DFT results

When Tl<sub>2</sub>RhF<sub>8</sub> (C2/m, monoclinic) is calculated with DFT (r2SCAN), the imaginary dielectric function ε<sub>2</sub> (interband only) at 0.5 eV is 8.2, the imaginary dielectric function ε<sub>2</sub> (interband only) at 0.75 eV is 3.3, the imaginary dielectric function ε<sub>2</sub> (interband only) at 1 eV is 2.7, the imaginary dielectric function ε<sub>2</sub> (interband only) at 1.25 eV is 2.2, the imaginary dielectric function ε<sub>2</sub> (interband only) at 1.5 eV is 2.0 and the imaginary dielectric function ε<sub>2</sub> (interband only) at 2 eV is 3.1.
When Zr<sub>2</sub>Rh (I4/mmm, tetragonal) is calculated with DFT (r2SCAN), the DOS(E<sub>F</sub>) is 0.73 per eV per atom.
We ran r2SCAN+U shifted to the HSE06 gap on CaLaFeSnO<sub>6</sub> (Pc, monoclinic) and found that its index of refraction at 589 nm for light polarized perpendicular to the ab-plane is 2.11, its refractive index at 589 nm for light polarized along b is 2.12 and its refractive index n along [100] at λ = 589 nm is 2.13.
When SrFe2(SeO3)4 (P2/m) is calculated with r2SCAN+U, the shear modulus G is 31.6 GPa, the Young's modulus (Y) is 79.3 GPa, the Poisson's ratio ν is 0.25, the density is 4.26 g/cc, the K is 50.5 GPa and the A<sub>U</sub> is 1.2.
When C<sub>23</sub>H<sub>29</sub>O<sub>4</sub>P (P1, triclinic) is calculated with r2SCAN+rVV10 shifted to the HSE06 gap, the static index of refraction (electronic only) is 1.66, the optical dielectric constant is 2.74, the n at 589 nm is 1.69, the optical anisotropy Δn in the long-wavelength limit is 0.128, the 589 nm birefringence is 0.143 and the reciprocal dispersive power is 32.
When ZnNiSnF<sub>6</sub> (P312, trigonal) is calculated with r2SCAN+U, the Pugh's ratio B/G is 3.35, the compressional wave velocity is 4.82 km s⁻¹, the transverse speed of sound is 2.23 km s⁻¹, the average elastic wave velocity v<sub>m</sub> is 2.51 km s⁻¹, the Debye temperature (Θ<sub>D</sub>) is 311 K and the κ<sub>ph</sub>,min is 0.89 W/m·K.
We ran DFT (r2SCAN) on Mg<sub>2</sub>Ni<sub>3</sub>As (R-3m, rhombohedral) and found that its volume is 13.4 Å³/atom.
When La4MgSi3O13 (P63) is calculated with DFT (r2SCAN), the B<sub>0</sub> is 126 GPa.